Compound & Symmetry & Method & Transverse acoustic velocity v_T in polycrystalline form [km s⁻¹] & θ_D^el [K] \\
\hline
Y₆MnAs₂ & P6̄2m & DFT-PBEsol & 2.317 & 266.8 \\
CaPb2SnTeS3 & Pm & DFT-PBEsol & 2.009 & 222.8 \\
ordered MgZn₀.₇₅Cd₀.₂₅LaIn & P4̄3m & PET-MAD-S 1.6 (machine-learned potential) & 1.651 & 190.7 \\
ordered BaCaSnAs₀.₅P₁.₅ & Cm & MACE-MPA-0 (machine-learned potential) & 2.038 & 220.1 \\
Ta₁₀AlZn & C2/m & PET-OMat-S (machine-learned potential) & 1.848 & 237.8 \\
YSc₃Rh₄Te₄ & P4̄3m & DFT-PBEsol & 2.620 & 317.8 \\
Fe₂S₃N & Pm & MACE-MPA-0 (machine-learned potential) & 4.329 & 624.7 \\
CsHg₂TlTeSe₃ & P1 & PET-MAD-S 1.6+D3(BJ) (machine-learned potential) & 1.116 & 112.2 \\
Pt₄BiSb₃Se₄ & Cm & PET-MAD-S 1.6 (machine-learned potential) & 1.541 & 182.0 \\
SrCo3Rh2P2 & Cm & PET-OMat-S (machine-learned potential) & 2.924 & 397.2 \\
ordered ZrTe₀.₅Se₀.₅ & Amm2 & DFT (r2SCAN) & 2.954 & 347.7 \\
Pd₂CoNiSb₈ & P1̄ & MACE-MPA-0 (machine-learned potential) & 2.017 & 240.4 \\